HSE06 run on Cu2BeGeS4 (I-42m) finished: computed direct gap Eg^dir = 1.62 eV, bandgap calculated with spin–orbit coupling (SOC) = 1.53 eV
r²SCAN run on SmAl4C3N (Cm) (remark: 4f moments left out) finished: magnetic moment = 0.00 μB/atom
a search for surface states (r2SCAN) run on AlSiCN (Pmn21), face: (1 0 0) finished: computed portion of the bandgap spanned by surface states = 1.04 eV, computed extent of occupied surface states into the band gap = 0.59 eV, computed extension of empty surface states into the gap from the conduction band edge = 0.45 eV
r²SCAN run on V5WO12 (Cmmm) (remark: the magnetic order is undecided) finished: magnetic moment = 0.39 μB/atom
r2SCAN+rVV10 run on chalcopyrite AgGaS2 (I-42d), face: (0 0 1) finished: contribution of {001} to the surface area of the equilibrium crystal shape (ECS) = 0.0 %
HSE06 run on InVO4 (Pnma) finished: computed direct gap Eg^dir = 4.77 eV
HSE06 run on CsAs2S3 (Pmmn) finished: computed band gap Eg = 2.49 eV
r2SCANh run on Y7As3Se6 (P-31m) finished: computed direct gap Eg^dir = 2.12 eV, bandgap calculated with spin–orbit coupling (SOC) = 1.02 eV, crystallographic density Dx = 5.01 g cm⁻³, E_hull (compound itself excluded from the hull) = 7 meV atom⁻¹
r²SCAN run on NaBaScMoO6 (F-43m), (100) face finished: ionization potential = 4.63 eV
r²SCAN run on GaAl3As4 (P-43m), neutral Va_Ga finished: net moment change per monovacancy (ΔM_vac) = 2.6 μ_B
r²SCAN run on MgNi4Sb2 (I4/mcm) finished: mean atomic volume = 15.4 A^3/atom
r²SCAN run on Ga4Al2O9 (C2/m), (100) face finished: surface energy per unit area = 0.77 J m⁻²
r²SCAN run on Na6WN4 (P63mc), neutral N vacancy, N-rich finished: formation energy = 2.40 eV
HSE06+D3 run on TlIn3O3(OH)5F (Pmn21) finished: computed band gap Eg = 2.32 eV
r2SCAN, harmonic run on PbGe53 (F-43m), element: Pb finished: lowest zone-centre optical mode frequency calculated with r2SCAN (negative if imaginary) = 48 cm⁻¹, ω_max(Γ) (r2SCAN, no LO-TO splitting) = 293 cm⁻¹, r2SCAN imaginary soft-mode frequency (most negative value, 0 if none) = 0 cm⁻¹, highest r2SCAN phonon frequency = 293 cm⁻¹, average phonon frequency ⟨ω⟩ calculated with r2SCAN = 188 cm⁻¹, upper-to-lower edge frequency ratio of the lowest phonon band gap (r2SCAN, 1 if no gap) = 1
HSE06 run on Sr3GeO5 (Pa-3) finished: computed band gap Eg = 5.27 eV
RPBE run on FePt2 (I4/mmm), pH: 0, face: (1 0 3) finished: OH adsorption potential (RPBE) = 0.31 V, electrosorption valence for OH adsorption with the RPBE functional = -1
r²SCAN run on BaCaU2Pt4 (P2/c) finished: E_form = -0.87 eV atom⁻¹
r²SCAN run on CaMgGe3 (Pm-3n), (100) face (remark: perhaps lowered by a distortion) finished: surface energy per unit area = 0.43 J m⁻²
HSE06 run on AgGeBr3·H2O (Cc) finished: magnetic moment = 0.00 μB/atom
HSE06 run on BeSnP2 (I-42d) finished: computed direct gap Eg^dir = 1.74 eV, bandgap calculated with spin–orbit coupling (SOC) = 1.59 eV
r²SCAN run on PtCu3N (Pm-3m) finished: bulk elastic modulus = 198 GPa
HSE06 run on MoTeSe (Pnnm) finished: computed direct gap Eg^dir = 1.51 eV, bandgap calculated with spin–orbit coupling (SOC) = 1.38 eV
r2SCAN+U run on LaMnSbO6 (P312) finished: E_form = -2.44 eV atom⁻¹